Calculated properties

r2SCAN+rVV10 run on Cu2ReCl6 (copper rhenium chloride) (P21/c) finished: bulk modulus = 16 GPa
DFT (r2SCAN) run on HfCuSi (hafnium copper silicide) (Pnma) finished: bulk modulus = 165 GPa
DFT (r2SCAN) run on Pd-Au-Tl compound PdAu6Tl (I4/mmm) finished: bulk modulus = 133 GPa
DFT (r2SCAN) run on Ho3N4OP (I4/mcm) finished: bulk modulus = 196 GPa
r2SCAN+rVV10 run on CdSnF6 (cadmium tin fluoride) (Pn-3) finished: bulk modulus = 25 GPa
DFT (PBEsol) run on Zr5Cd4 (P4/mmm) finished: bulk modulus = 99 GPa
r2SCAN+rVV10 run on TlYCl6 (thallium yttrium chloride) (P21/c) finished: bulk modulus = 28 GPa
r2SCAN+U run on Ac3FeAl2O9 (actinium iron aluminum oxide) (C2/m) finished: bulk modulus = 196 GPa